r2SCAN+rVV10 gives the band of the bend of OH bonded to Ga (the lower in wavenumber of 2 such; one mode per cell) at the reacting site before the step O-H* + AlMe3 → O-AlMe2* + CH4 on OH-terminated amorphous InGaZnO4 (6.9 OH nm⁻²) (1.2 nm² cell) (remark: such values missed their lab check in r2SCAN+rVV10; one small patch, and a learned potential made the glass) a band position (harmonic approximation) of 827 cm-1. r2SCAN+rVV10 predicts that a surface Cu atom (bonded to O, and to N of the adsorbate; 0.3 Å below the adsorbate-free surface's top heavy atom) beside intact adsorbed SiMe3(NMe2) on clean Cu2O(111) slab (coverage 0.81 per nm²) (remark: another termination may be more stable; the surface is metastable, as it has a lower form) has a bonded Cu–O distance of 1.88 Å and a d(Cu–N_ads) of 1.97 Å. RPBE//rev-vdW-DF2 gives the reaction Al(CH3)2Cl* → Al(CH3)2* + Cl* on Al-terminated RuAl(100) precovered with 5.6 Cl per nm² (1.07 nm² cell) (remark: the search may have missed a lower arrangement of the layer; only an estimate, as no saddle converged) an ETS − EIS, with the adsorbed reactant as initial state of 1.01 eV and a ΔETS relative to the clean surface (gas-phase reference for both) of 1.35 eV. r²SCAN predicts that an O atom (bonded to 2 Ga and 1 Zn; 2.85 Å from the defect) at an O vacancy (charge 0; the missing O was bonded to 3 Ga; nearest metals Ga at 1.4 Å, Ga at 1.7 Å, Ga at 2.4 Å, Zn at 3.4 Å and Zn at 3.7 Å) in amorphous gallium zinc oxide with an atomic Ga:Zn ratio of 1:2 (remark: not checked against measurements; a learned potential made the glass; includes a lasting rearrangement of the glass; with the core hole its sign may differ) has an initial-state chemical shift of the O 1s binding energy from its mean in the defect-free film of -0.07 eV and an initial-state oxygen 1s core-electron binding energy minus that of the same atom without the defect of -0.04 eV. RPBE//rev-vdW-DF2 predicts that N2H4 adsorbed on a (211) rhodium surface already carrying 1.7 acetylacetonate groups per square nanometer (1.78 nm² cell, acac: acetylacetonate) (remark: the same calculation in rev-vdW-DF2 missed its lab check on clean surfaces) has an adsorption energy, with more negative values meaning stronger binding of -0.78 eV. r2SCAN + T-matrix and Boltzmann transport gives Mn on Ga's site in wurtzite GaN (P63mc) (charge +2, 2 unpaired electrons, no free-carrier scattering, 1e20 defects/cm³, averaged over directions) (remark: this method missed its lab check on dopants that give free carriers; the defect's scattering is probably a little low; leaves out scattering by the defect's spin or reorientation; the change in the bonds probably reaches beyond the atoms calculated) a thermal conductivity (lattice part, 200 K) of 256 W m-1 K-1, a thermal conductivity (lattice part, 400 K) of 115 W m-1 K-1 and a thermal conductivity (lattice part, 600 K) of 77.3 W m-1 K-1. HSE06 at r2SCAN's lattice predicts that a defect pair of an O self-interstitial and a Hf substitutional on Y (O_{i}–Hf_{Y}) in cubic Y2O3 (charge -1, C1 symmetry, local vibrational mode: the highest of 3, mainly a stretch of Hf-O) (remark: its lab check passed, but had no case like this) has a harmonic wavenumber ν̃ of 688 cm-1. r²SCAN predicts that the recoil ejection of F from the surface of reconstructed F-terminated a-HfO2 surface (kick along the outward normal to the F atom, which has 1 F-Hf bond to the surface and is outermost, 1.19 nm² cell at 0 K) (remark: a learned potential made the glass) has an interatomic distance in the F–Hf bond to the surface before momentum transfer of 1.90 Å, an atoms-in-molecules (AIM) charge on the kicked F before the impulse of -0.68 e and an avg. Bader charge (bonded Hf neighbors, pre-kick) of 2.71 e. a collision-limit estimate on ωB97M(2)//PBE0-D3(BJ) gives the gas-phase reaction [Lu(OMe)3]2 → 2 Lu(OMe)3 (remark: not checked against measurements) a log10 of an upper bound on the high-pressure rate constant in s⁻¹ at 200 °C of -12.3, a log10 of an upper bound on the high-pressure rate constant in s⁻¹ at 300 °C of -6.7 and a log10 of an upper bound on the high-pressure rate constant in s⁻¹ at 400 °C of -2.8. PBE0-D3(BJ)//ωB97X-D3(BJ) predicts that the gas-phase dissociative electron attachment e⁻ + Y(NH2)(NEtMe)2 → Y(NH2)(NEtMe) + NEtMe⁻ (remark: not checked against measurements) has a thermodynamic energy threshold E_thr at 0 K of 2.89 eV. r²SCAN gives a Ga atom (bonded to 4 O; 3.39 Å from the defect) at an O vacancy with one H 3.7 Å away (charge -1; as H on metal; the missing O was bonded to 2 In and 1 Ga; the metals nearest to the vacant site are In at 2.0 Å, In at 2.0 Å, In at 3.4 Å, In at 3.4 Å and In at 3.5 Å) in amorphous indium gallium oxide with an atomic In:Ga ratio of 3:1 (remark: such values missed their lab check; a learned potential made the glass; metals trap two of the electrons, and in HSE06 such forms are almost never as stable as charge +1; the sign means little, as η is near 1) a ⁷¹Ga QCC (C_Q) of -9.6 MHz and a quadrupolar asymmetry of 0.96. rev-vdW-DF2 predicts that solid Al2Ni(acac)4(OiPr)4 (molecular crystal, space group Ccce, 2 formula units per primitive cell) (remark: this method missed its lab check on differences between like compounds; melting and decomposition are ignored; this method overstates metal-organics' vapor pressures, on average over tenfold; a very soft mode may overstate the entropy and pressure; this functional's sublimation energies depend on the pseudopotentials) has a log₁₀(P_sat/Pa) at 25 °C of -11.7, a log₁₀(P_sat/Pa) at 200 °C of 0.5, a log₁₀(P_sat/Pa) at 250 °C of 2.5, a log₁₀(P_sat/Pa) at 300 °C of 4.1 and a sublimation point at 1 Torr of 512 K. HSE06 predicts that an Ag substitutional on Ga (Ag_{Ga}) in Ga7AlAs8 (F-43m) (an ordered alloy, on the 24g site with 4 As neighbours at a mean 2.46 Å) (remark: a further charge may be stable) has a q_max (stable charge states) of 0.00 e and a minimum stable charge state of -2 e. r2SCAN+rVV10 predicts that Mg-doped t-Hf0.5Zr0.5O2 (P42/nmc) with 3.12% cation substitution, 1.56% charge-compensating and 1.56% uncompensated O vacancies per O site (stress-free, one quasi-random Zr16Hf15MgO62 cell) (remark: not checked against measurements) has a shortest edge length of the pseudo-cubic unit cell of 5.062 Å, an intermediate pseudo-cubic cell parameter of 5.067 Å and a largest of the three pseudocubic cell lengths of 5.168 Å. PBEsol on r2SCAN geometries gives Mn migration by the vacancy mechanism in RhAl (Pm-3m) (on Al's site, paired with a vacancy of Al) (remark: not checked against measurements) a solute–vacancy binding enthalpy at 0 K (positive when the pair is bound) of -0.07 eV. ωB97M-V/SMD//B3LYP-D4 gives the second transition state in the aqueous oxidation of the Ge-H bond of Ge(SiH3)2(OH)-H (a cluster model of SiGe) by H2O2 (3 further explicit waters, etchant at 1 mol/L, multistep oxidation; at this point: H-O forms, Ge-H breaks and O-O breaks) (remark: probably too high, as this functional overestimates saddles with a long O-O bond) a Ge(central)–H(leaving) Wiberg index of 0.69, an intrinsic atomic orbital partial charge on the central germanium atom of 0.58 e and a net atomic charge of the leaving H from IAO population analysis of -0.04 e. G0W0@ωB97X-D3(BJ)//ωB97X-D3(BJ) predicts that gaseous GaBr3(OMe2) (name: tribromo(dimethyl ether)gallium) (remark: not checked against measurements) has an ionization energy of occupied level 2, counted from the highest, degenerate levels grouped of 10.5 eV, an ionization energy of occupied level 3, counted from the highest, degenerate levels grouped of 10.7 eV, an ionization energy of occupied level 4, counted from the highest, degenerate levels grouped of 11.0 eV, an ionization energy of occupied level 5, counted from the highest, degenerate levels grouped of 11.9 eV, an ionization energy of occupied level 6, counted from the highest, degenerate levels grouped of 12.0 eV and an ionization energy of occupied level 7, counted from the highest, degenerate levels grouped of 12.6 eV. optB88-vdW on rev-vdW-DF2 geometries gives an ordered monolayer of the alcohol C8H18O (R-OH → RO* + ½ H2, R = octyl) on clean Mo(110) (3.58 molecules per nm², 1 per cell) (remark: not checked against measurements; noisy by about 0.05 eV) a bare-substrate work function of 4.85 eV. LC-ωPBE-D3(BJ)/SMD//B3LYP-D4 predicts that the aqueous cleavage of the Si-N bond of SiF3-N(SiH3)2 (a cluster model of silicon nitride) by acid hydrolysis with H3O⁺ (2 further explicit waters, etchant at 1 mol/L, associative path) (remark: this method missed its lab check; ωB97M-V's Si-N barriers are far below those from measured etch rates) has a Gibbs free energy barrier at 25 °C (largest rise from the reactants or any preceding minimum) of 70.6 kJ mol⁻¹ and a common logarithm of the transition-state theory (TST) rate per bond per second in 1 molar etchant at 25 °C of 0.4. TASK on r2SCAN geometries predicts that GaP (F-43m) with 6.25% of the Ga atoms replaced by Mg (1.5×10²¹ cm⁻³) (periodic array of neutral dopants, at the undoped r2SCAN lattice, no spin-orbit coupling) (remark: not checked against measurements) has an Ec(L) − E_CBM in the undoped host of 0.239 eV, a L-valley energy shift with respect to the CB edge due to doping of -0.053 eV, an energy separation of the Γ valley from the lowest conduction band minimum in the undoped crystal of 0.808 eV and a Γ-valley energy relative to the conduction band edge (doped minus undoped) of -0.012 eV. PBEsol predicts that the band of the rock of CH3 bonded to N (the 3rd highest in wavenumber of 3 such; one mode per cell) at the reacting site after the step SiMe3* → SiMe2* + Me* (earlier: SiMe3(NMe2) dissociates at its bond to NMe2) on bare Al(111) (1.1 nm² cell) (remark: not checked against measurements; the product may have lower forms) has an IIR per cell (E ⊥ surface) of 0.0 km/mol. r2SCAN on r2SCAN+rVV10 geometries gives the reaction C=C + NH3 → C(NH2)-CH of one molecule with one C=C bond in amorphous carbon hydrogenated to 36 at.% H (model composition C96H54) (at one 1.35 Å bond picked for a low transition state and for a low product, with the attacked C bonded to 1 H and 2 C, and the double bond's other C to 1 H and 2 C at angles of 118° and 126° to the bond) (remark: not checked against measurements; the glass is a bond-switching model) a reactant complex energy with respect to the isolated molecule and the empty glass of -0.21 eV. LAK on r2SCAN geometries gives an O atom (bonded to 1 Ga and 2 Zn; 2.78 Å from the defect) at an O vacancy holding two H (charge +2; as one H on metal and a hydroxyl; the missing O was bonded to 1 Ga and 2 Zn; nearest metals Ga at 1.7 Å, Zn at 2.1 Å, Zn at 2.1 Å, Zn at 2.9 Å and Zn at 3.8 Å) in amorphous Ga-Zn oxide (Ga:Zn = 1:1) (remark: such values missed their lab check; a learned potential made the glass) an oxygen-17 quadrupolar coupling C_Q of 4.94 MHz. r²SCAN gives interstitial Au at the Lomer edge dislocation in Si (Fd-3m) (Burgers vector 1/2⟨110⟩, line along ⟨110⟩, glide plane (001), core structure: 5/7 ring, one defect per 15.4 Å of line) (remark: the crystal between the cell's cores is strongly sheared) a nearest-neighbour distance of Au in the bulk, charge state +1 of 2.45 Å and a q_Löwdin(Au), bulk, defect charge +1 of 0.77 e. LAK on r2SCAN geometries gives ZnO (P63mc) with P on 1.39% of the Zn sites (5.9×10²⁰ cm⁻³) (periodic array of neutral dopants, at the undoped r2SCAN lattice, site symmetry 3m, no spin-orbit coupling) (remark: the same calculation in HSE06 missed its lab check) a Burstein–Moss shift ΔEBM (undoped host, rigid bands, same electron concentration) of 1.615 eV, a m*_opt (undoped host, rigid bands, same electron concentration) of 0.520 m_0 and a bare plasma energy for the same number of electrons in the rigid bands of the undoped host of 2.16 eV. RPBE on r2SCAN geometries predicts that Ti diffusion by exchange with a vacancy in NbN (P-6m2) (on Nb's site, paired with a vacancy of Nb, rich limits set by the pure elements or spontaneous vacancies, ignoring other compounds) (remark: the same calculation in r2SCAN missed its lab check; diffusion in real samples may be far faster) has an Ea for diffusion, equilibrium cv, Nb-rich of 5.71 eV and an Ea for diffusion, equilibrium cv, N-rich of 3.80 eV. PBE0-D3(BJ) on r2SCAN+rVV10 geometries gives the reaction Si-O + CH3OH → Si-OCH3 + H-O of one molecule with one Si-O bond in La2Si2O7 in non-crystalline form (at one 1.64 Å bond picked as typical, with the attacked Si bonded to 4 O, and the leaving O to 1 Si and 2 La at angles of 86° and 165° to the bond) (remark: the same calculation in r2SCAN+rVV10 missed its lab check on reaction energies; a learned potential made the glass; other bonds change too; the search is unsure in glasses with a metal; the molecule splits at another bond first) an energy change on reaction, starting from the free gas and the gas-free glass (negative when favoured) of 0.81 eV. HISS gives a Zr substitutional on Sc (Zr_{Sc}) in cubic Sc2O3 (Ia-3) (on the Sc site with 6 O neighbours at a mean 2.12 Å, net spin 0 μB at charge +1 and 1 μB at charge 0) (remark: one charge is never the lowest (negative U); from an extrapolated curve; such values missed their lab check) an E_rel (q = 0, from the q = +1 geometry) of 1.21 eV and a Huang–Rhys factor for lattice relaxation after the charge-state change +1 → 0, evaluated in charge state 0 of 27. RPBE on r2SCAN geometries gives Ga diffusion by exchange with a vacancy in Nb4N3 (I4/mmm) (on Nb's site, paired with a vacancy of Nb, rich limits set by the pure elements or spontaneous vacancies, ignoring other compounds) (remark: the same calculation in r2SCAN missed its lab check; diffusion in real samples may be far faster) an Ea for diffusion, equilibrium cv, Nb-rich of 4.38 eV and an Ea for diffusion, equilibrium cv, N-rich of 3.01 eV. PBEsol on HSE06 geometries predicts that a Pt substitutional on Hf (Pt_{Hf}) in HfZrO4 (Pc) (polar orthorhombic phase, Hf and Zr in alternate (001) planes, charge +1, spin 1/2, about C1 symmetry, nucleus: O with 2 Zr at 2.05 to 2.15 Å and 1 Hf at 2.14 Å, 2.9 Å from the atom with the most spin) has a ¹⁷O hyperfine coupling (Axx + Ayy + Azz)/3 of -2.14 MHz, a ¹⁷O anisotropic hfi parameter (A∥ − a)/2 of -2.31 MHz, an e²qQ/h for ¹⁷O of 1.91 MHz and a Voronoi atomic spin population ρ of 0.014 electrons. RPBE at r2SCAN's lattice predicts that a defect pair of a H interstitial and an O substitutional on As (H_{i}–O_{As}) in zinc blende GaAs (charge 0, C3v symmetry) (remark: the cell may be too small) has a H–Ga bond length at the defect (64-site supercell, single k-point) of 1.547 Å and a mean O–Ga distance over 3 neighbors of the defect O atom in a 64-site cell with one k-point of 2.010 Å. optB86b-vdW on r2SCAN geometries gives a Mo substitutional on Si (Mo_{Si}) in NiSi2 (Fm-3m) (rich limits set by the pure elements or spontaneous vacancies, ignoring other compounds) (remark: not checked against measurements) a heat of solution of bulk molybdenum at the Ni-rich limit of 0.68 eV and a heat of solution of bulk molybdenum at the Si-rich limit of 1.17 eV.